Crystal  Symmetry  Functional  Average volume per atom [Å^3/atom]
tetragonal Pt$_3$Cu  No. 139  SOGGA  14.0